r²SCAN+rVV10 predicts that a free-standing (111) film of 5 cation layers cut from polar orthorhombic (Pca21) ZrO2 (polar axis c, at +3% biaxial strain, with 1 × (OH⁻ added on the positive face and H⁺ added on the negative face) per 49 Å² cell) (remark: not checked against measurements) has a mean cation Bader charge in cation layer 1 (counted from the polarization's positive face) of 2.65 e, a mean cation Bader charge in cation layer 2 (counted from the polarization's positive face) of 2.68 e, a mean cation Bader charge in cation layer 3 (counted from the polarization's positive face) of 2.68 e, a mean cation Bader charge in cation layer 4 (counted from the polarization's positive face) of 2.68 e and a mean cation Bader charge in cation layer 5 (counted from the polarization's positive face) of 2.65 e.

PBEsol on rescaled r²SCAN geometries predicts that an unsupported nanowire of diameter 1.32 nm with its axis along [110], made of cobalt disilicide in No. 225 (modeled as a periodic Co<sub>14</sub>Si<sub>27</sub> cell of 41 atoms) (remark: functionals differ widely on its moments; its moments gain little, and may vanish with more k-points) has a largest atomic magnetic moment of 0.00 μB.